Calculated properties

crystal; symmetry; case; method; remark; integrated spin magnetization in the atom's Voronoi volume [electrons]
diamond cubic elemental silicon; No. 227; interstitial Y atom, charge 0, spin 3/2, about Td symmetry, nucleus: Si with 4 Si at 2.33 to 2.35 Å, 4.56 Å from the atom with the most spin, mean of 12 alike; r2SCAN on HSE06 geometries; "the ground state is unsure; probably depends on the cell's size"; 0.016